DFT results

Crystal	System	Functional	Remark	Pb–Se nearest-neighbour bond length for charge -4 [Å]	Lead displacement from the lattice site in the -4 charge state [Å]
2H-molybdenum diselenide	substitutional Pb on the Mo site	HSE06 hybrid DFT	this charge state isn't settled	2.74	0.07